Computed values

[DFT-r2SCAN] La₂CaB₁₀O₁₉ (space group #5): gap slope with pressure = 60.6 meV/GPa, calculated gap slope with log volume = -6.83 eV, calculated least direct gap slope with log volume = -6.65 eV, hydrostatic bulk modulus = 113 GPa
[r2SCAN+rVV10] C₁₃H₁₄Cl₂CoN₂ (space group #11): gap slope with pressure = -45.7 meV/GPa, calculated gap slope with log volume = 0.55 eV, calculated least direct gap slope with log volume = 0.50 eV, log moment slope with log volume = 0.01, hydrostatic bulk modulus = 11.9 GPa